Simulation summary

Calculations on ZrGeO4 [C2/m] with SCAN yield a CBM effective mass of 0.57 mₑ.

Calculations on Ca4Mg2As2BiSb [Cm, No. 8] (+1% uniaxial strain along [001], other dimensions held) with DFT-r2SCAN yield a CBM effective mass of 0.34 mₑ.

With rVV10, we obtain for C6Al2Cl10N2S4 [P-1, No. 2] (+1% uniaxial strain along [001]) a CBM effective mass of 1.90 mₑ.

With DFT (LDA), we obtain for ordered CdSe0.2Te0.8 [I-4, No. 82] (+2.25% shear strain between [110] and [001]) a CBM effective mass of 0.04 mₑ.